β-quartz SiO2, p-type carriers / r²SCAN with spin–orbit coupling / maximum PF/τ at 300 K 31 ×10¹⁰ W/(m K² s) / maximum PF/τ at 600 K 41 ×10¹⁰ W/(m K² s) / maximum PF/τ at 900 K 44 ×10¹⁰ W/(m K² s)
CaGa2S4 (calcium gallium sulfide) (Cccm), p-type carriers / r²SCAN with spin–orbit coupling / maximum PF/τ at 300 K 18 ×10¹⁰ W/(m K² s) / maximum PF/τ at 600 K 36 ×10¹⁰ W/(m K² s) / maximum PF/τ at 900 K 50 ×10¹⁰ W/(m K² s)